DFT results

We ran r²SCAN (VASP) on Te substituting for Ge at an extrinsic stacking fault (ESF) on (111) in Ge (germanium) in Fd3̄m, #227 (net charge 0, measured from its energy on the bulk site) (remark: not checked against measurements; the reference site may not be converged; a lower structure may be missing) and found that its site energy (1.2 Å from the fault's middle, in cubic stacking) is -0.239 eV, its site energy (2.0 Å from the fault's middle, in hexagonal stacking) is -0.184 eV, its site energy (4.5 Å from the fault's middle, in hexagonal stacking) is -0.146 eV, its site energy (5.3 Å from the fault's middle, in cubic stacking) is -0.240 eV and its site energy (8.6 Å from the fault's middle, in cubic stacking) is -0.064 eV. We ran HSE06 on r²SCAN geometries (VASP) on Y substituting for Ga at an extrinsic stacking fault (ESF) on (111) in GaAs (gallium(III) arsenide) in F4̄3m, #216 (net charge 0, measured from its energy on the bulk site) (remark: not checked against measurements) and found that its site energy (1.2 Å from the fault's middle towards the anion face, in cubic stacking) is -0.115 eV and its site energy (2.0 Å from the fault's middle towards the cation face, in hexagonal stacking) is -0.071 eV. When In substituting for Si at an extrinsic stacking fault (ESF) on (111) in Si (silicon) in Fd3̄m, #227 (0 charge state, dopant plus its carrier as at high doping levels, with respect to its bulk site) is calculated with PBEsol on rescaled r²SCAN geometries (VASP) (remark: not checked against measurements), the site energy (1.2 Å from the fault's middle, in cubic stacking) is -0.085 eV and the site energy (2.0 Å from the fault's middle, in hexagonal stacking) is -0.114 eV. When substitutional C on the Si site at the (4,1) stacking fault on the (0001) plane in SiC (silicon carbide) in P6₃mc, #186 (4H stacking, Zhdanov numbers ordered toward the Si-polar face, net charge 0, vs. its bulk k site) is calculated with HSE06 on r²SCAN geometries (VASP) (remark: not checked against measurements), the site energy (0.3 Å from the fault's middle towards the cation face, in cubic stacking) is 0.018 eV, the site energy (2.2 Å from the fault's middle towards the anion face, in cubic stacking) is 0.013 eV and the site energy (4.7 Å from the fault's middle towards the anion face, in cubic stacking) is -0.012 eV. We ran PBEsol on rescaled r²SCAN geometries (VASP) on H interstitial at the (111) intrinsic stacking fault in GaP (gallium(III) phosphide) in F4̄3m, #216 (+1 charge state, referenced to its preferred bulk site on the energetically favored side of the polar fault) (remark: not checked against measurements; uncertain by about 0.005 eV from the potential step across the fault) and found that its site energy (1.7 Å from the fault's middle towards the cation face, beside 1 P) is -0.056 eV. When S_P at the ISF on the (111) plane in AlP (aluminium phosphide) in F4̄3m, #216 (+1 charge state, referenced to the corresponding bulk site on the energetically favored side of the polar fault) is calculated with HSE06 on r²SCAN geometries (VASP) (remark: not checked against measurements; uncertain by about 0.005 eV from the potential step across the fault), the site energy (0.4 Å from the fault's middle towards the anion face, in hexagonal stacking) is 0.045 eV, the site energy (2.8 Å from the fault's middle towards the cation face, in hexagonal stacking) is 0.007 eV and the site energy (5.9 Å from the fault's middle towards the cation face, in cubic stacking) is -0.001 eV. We ran PBEsol on rescaled r²SCAN geometries (VASP) on Ti on Al's site at the intrinsic stacking fault on (111) in Al in Fm-3m (relative to its site in the bulk) (remark: not checked against measurements; the reference site may not be converged) and found that its site energy (1.2 Å from the fault's middle, in hexagonal stacking) is -0.052 eV and its site energy (3.5 Å from the fault's middle, in cubic stacking) is -0.011 eV. We ran r²SCAN (VASP) on Si_P at the ISF on the (111) plane in InP (indium(III) phosphide) in F4̄3m, #216 (-1 charge state, referenced to the corresponding bulk site on the energetically favored side of the polar fault) (remark: not checked against measurements; uncertain by about 0.005 eV from the potential step across the fault) and found that its site energy (0.4 Å from the fault's middle towards the anion face, in hexagonal stacking) is 0.029 eV, its site energy (3.0 Å from the fault's middle towards the cation face, in hexagonal stacking) is 0.038 eV, its site energy (3.9 Å from the fault's middle towards the anion face, in cubic stacking) is 0.007 eV and its site energy (10.7 Å from the fault's middle towards the anion face, in cubic stacking) is 0.000 eV.